With one-shot HSE06 on r2SCAN+rVV10 orbitals and geometries, we obtain for a free-standing Hf0.5Zr0.5O2 slab (parent phase: tetragonal P42/nmc, orientation: (101), cation layers: 5) (indexed using lattice parameters 3.6, 3.6 and 5.2 Å, alternating planes of hafnium and zirconium, uptake of 3 NH3 per 45 Å² cell on each face) (remark: this method missed its lab check; it may have no barrier to the lower form; sensitive to the arrangement of H; only metastable; the k-mesh can miss a band edge) an ionisation potential from the bulk valence band maximum at the higher-vacuum-level face of 5.93 eV.